{"compound": "Si(110)-H surface", "system": "reaction GeH2(g) + H* → GeH3* (insertion in a surface bond) at a surface Si atom, 1.25 nm² slab cell", "method": "transition-state theory on r²SCAN+rVV10", "remark": "not checked against measurements", "log10(k/s⁻¹) from the adsorbed state at 400 °C": 11.7, "log10(k/s⁻¹) from the adsorbed state at 600 °C": 12.0, "log10(k/s⁻¹) from the adsorbed state at 800 °C": 12.2, "log10(k/s⁻¹) from the adsorbed state at 1000 °C": 12.3}